Calculated properties

r2SCAN meta-GGA predicts that YLuO3 [P3m1, no. 156] has a conduction-band effective mass of 0.81 m0.

r2SCAN meta-GGA predicts that Tl2LiScF6 [Fm-3m, no. 225] (pressurized to 6 GPa) has a conduction-band effective mass of 0.41 m0.

DFT (PBE) predicts that antifluorite K2Se [Fm-3m] has a conduction-band effective mass of 0.32 m0.

SCAN predicts that NaBiTiSnO6 [R3, no. 146] has a conduction-band effective mass of 0.74 m0.

rev-vdW-DF2 gives ordered Sc0.5Al0.25In0.25N [Imma, no. 74] (ordering with Imma symmetry, 62% of pairs unlike) a conduction-band effective mass of 0.39 m0.

DFT (PBE) gives SnSiO4 [P2] (+2% biaxial strain in the (001) plane, other dimensions held) a conduction-band effective mass of 0.55 m0.

DFT-LDA predicts that Ga4Al2P3Sb3 [P-4m2, no. 115] (constrained to the Ga4Al2P3As3 lattice) (remark: doubtful) has a conduction-band effective mass of 0.18 m0.

GLLB-SC predicts that VAsO5 [P-1, no. 2] (biaxially strained by +3% in the (001) plane, cell otherwise fixed) (remark: doubtful) has a conduction-band effective mass of 5.82 m0.